{"compound": "GaTe₃Y₄", "space_group": "Cmcm, orthorhombic", "system": "(0 1 0) face", "method": "RPBE", "adsorption energy of N by RPBE [eV]": 0.76}
{"compound": "ThPdSn", "space_group": "F-43m", "method": "r2SCAN", "bulk modulus [GPa]": 105}
{"compound": "arsenopyrite-type RuSSb", "method": "r2SCAN+rVV10", "shear modulus [GPa]": 99, "Young's modulus [GPa]": 243}
{"compound": "KSr₂Te₄Y", "space_group": "Cmmm, orthorhombic", "method": "r2SCANh", "net moment [μB per atom]": 0.00}